Computed values

In3GaSb4 (Cm, monoclinic) was studied in DFT-PBE (remark: doubtful), where its Debye temperature derived from elastic moduli equals 195.0 K.
Within DFT-PBEsol, K2TaNbO6 (Amm2) is found to have a volume of 12.7 Å^3/atom.
Within DFT (LDA), NiCo3Si8 (Cmmm) is found to have a volume of 12.3 Å^3/atom.
Tl4Ga4S3Se5 (P3m1, trigonal) (-2% biaxial strain parallel to (0001)) was studied in PET-MAD-S 1.6+D3(BJ) (machine-learned potential), where its volume equals 25.6 Å^3/atom.